| formula | system | functional | remark | result |
|---|---|---|---|---|
| non-crystalline In–Ga–Zn oxide with [In]:[Ga]:[Zn] = 2:1:1 | O atom (neighbours In at 2.05 Å (which has 5 O), In at 2.09 Å (6 O), In at 2.19 Å (6 O); 2.94 Å from the defect) at an O vacancy (charge 0; the missing O was bonded to 1 In, 2 Ga and 1 Zn; nearest metals Ga at 1.6 Å, Ga at 1.6 Å, In at 2.2 Å, Zn at 2.4 Å and In at 3.7 Å) | r²SCAN with a full core hole | such values missed their lab check; a learned potential made the glass | E_onset(with defect) − E_onset(without defect) for the same atom's O K-edge absorption -0.53 eV; defect-induced shift of the same atom's O K-edge absorption centroid 0.07 eV |
| Co atom dissolved interstitially in amorphous Y2Si2O7 | lowest-energy site per supercell, averaged over supercells | r²SCAN+rVV10 on r²SCAN geometries | not checked against measurements; a learned potential made the glass | (2+/3+) CTL above the VBM 0.42 eV; (+/2+) CTL above the VBM 2.72 eV; (−/+) CTL above the VBM 3.50 eV |
| monoclinic HfO2 | Ba_Hf–S_O complex, minimum-energy configuration at every charge state | HSE | not checked against measurements | defect relaxation volume for q = 0 20.0 Å^3; slope of the defect formation energy versus biaxial strain in the (001) plane (tensile positive) for charge state 0 -481 meV/%; formation energy change per unit tensile strain under [100] uniaxial stress, defect charge 0 -155 meV/% |
| O vacancy near the interface of amorphous Al2O3 on one-layer WSe2 | 3-coordinated site (all Al) in amorphous Al2O3, 4.9 Å away from interface 2 | HSE06+D3(BJ) | one site in one model; one charge is only metastable; not converged with the cell's size; a lower structure may be missing; this method missed its lab check | E(+2/+1) − Ev, 1L-WSe2 1.94 eV; thermodynamic (+2/+1) charge-state transition level below the CB minimum of single-layer WSe2 -0.19 eV; +2/+1 CTL referenced to the VBM of amorphous Al2O3 4.23 eV; (+2/+1) charge transition level below the CBM of amorphous Al2O3 1.20 eV |